First-principles data

According to SOGGA, Al3InO6 in Cm, No. 8 has an electron effective mass m* of 0.33 m₀.
According to PBEsol+DMFT, Ni2MnGd2 in Immm, No. 71 has a maximum PM-phase persistent d-shell moment of 3.184 μ_B and a maximum short-time (τ = 0) d-shell moment of 3.407 μ_B.